DFT results

When the transition state of the gas-phase ligand exchange Rh(CH2CHCH2)3 + SiH3N(CH3)2 → Rh(CH2CHCH2)2(N(CH3)2) + SiH3CH2CHCH2 (singlet channel, step 1 out of 2) is calculated with ωB97X-D3(BJ), the Si-C distance (bond that the reaction forms) is 2.18 Å and the Si-C Mayer bond order (bond that the reaction forms) is 0.61.
We ran B3LYP-D4/C-PCM on the first transition state in the aqueous cleavage of the Si-C bond of SiF3-CH3 (a cluster model of a low-k organosilicate) by acid hydrolysis with H3O⁺ (4 further explicit waters, etchant at 1 mol/L, associative path; at this point: Si-O forms and H transfer) and found that its Si-C distance (bond to the leaving group) is 1.851 Å, its magnitude of the imaginary frequency is 460 cm-1, its Si-O distance (forming bond) is 1.933 Å and its angle between the forming bond and the bond to the leaving group is 91 degrees.
When gaseous SiMe3(NiPr2) (name: (diisopropylamino)trimethylsilane) is calculated with ωB97X-D3(BJ), the Si-C distance (center to ligand) is 1.878 Å, the Si-N distance is 1.734 Å, the smallest C-Si-C angle is 107 degrees, the largest C-Si-C angle is 108 degrees, the smallest C-Si-N angle is 109 degrees and the largest C-Si-N angle is 113 degrees.
When the gas-phase reaction Hf(CH3)2Cp2 + SiF(OSiH3)3 → Hf(CH3)Cp2F + Si(CH3)(OSiH3)3 (second reactant: a molecular model of a fluoride; surface modeled: silica) is calculated with ωB97X-D3(BJ), the Si-C distance (new bond in the second product) is 1.84 Å, the Si-C Mayer bond order (new bond in the second product) is 1.22 and the Hirshfeld charge on the Si at the reaction site in the second product is 0.57 e.
We ran B3LYP-D4/C-PCM on the first transition state in the aqueous cleavage of the Si-C bond of Si(OH)3-CH2CH2SiH3 (a cluster model of SiC or SiCO) by acid hydrolysis with H3O⁺ (3 further explicit waters, etchant at 1 mol/L, dissociative path; at this point: Si-C breaks and 2 H transfers) and found that its Si-C distance (bond to the leaving group) is 2.008 Å and its magnitude of the imaginary frequency is 748 cm-1.
We ran PBE0-D3(BJ) on gaseous SiPhF3 and found that its Si-C distance (centre to ligand) is 1.828 Å, its Si-F distance (centre to ligand) is 1.579 Å, its intrinsic atomic orbital charge on the central Si is 1.92 e and its Bader charge on the central Si is 3.22 e.
When gaseous SiMe(OMe)⁺ (doublet, cation of: methoxo(methyl)silicon) is calculated with ωB97X-D3(BJ), the Si-C distance (center to ligand) is 1.858 Å, the Si-O distance is 1.564 Å and the C-Si-O angle is 115 degrees.
We ran ωB97X-D3(BJ) on the transition state of the gas-phase reaction Hf(CH3)2Cp2 + SiCl(OSiH3)3 → Hf(CH3)Cp2Cl + Si(CH3)(OSiH3)3 (singlet path; second reactant: a molecular model of a chloride; surface modeled: silica) and found that its Si-C distance (forming bond) is 2.03 Å and its Si-C Mayer bond order (forming bond) is 0.78.